Simulation summary

Task: estimate the r2SCAN result for Ba3Mg4Ga4 (Immm, #71).
Answer: color coordinate L* 80, CIE a* 1, CIELAB b* -5 and chroma C* 5

Q: What does r2SCAN give for Ca4Zn (I4/mmm, #139)?
A: The color coordinate L* is 87, the CIE a* is -2, the CIELAB b* is 16 and the chroma C* is 16.

Q: What does r2SCAN give for TaPdCu (P-6m2, #187)?
A: The color coordinate L* is 80, the CIE a* is -3, the CIELAB b* is 1 and the chroma C* is 3.

Q: What does r2SCAN give for KIrPtGe2 (I-4m2, #119)?
A: The color coordinate L* is 72, the CIE a* is 1, the CIELAB b* is -5 and the chroma C* is 5.

Task: estimate the r2SCAN result for Ca2Ga (Pnma, #62).
Answer: color coordinate L* 80, CIE a* -2, CIELAB b* -2 and chroma C* 3

Task: estimate the r2SCAN result for Sc2Co3Pt (P6_3/mmc, #194).
Answer: color coordinate L* 80, CIE a* 3, CIELAB b* 1 and chroma C* 3

Q: What does r2SCAN give for Mg3Ag4Zn4 (I4/mmm, #139)?
A: The color coordinate L* is 86, the CIE a* is 0.00, the CIELAB b* is -2 and the chroma C* is 2.

Q: What does r2SCAN give for Pa9O2N14 (P-3, #147)?
A: The color coordinate L* is 64, the CIE a* is -1, the CIELAB b* is -7 and the chroma C* is 8.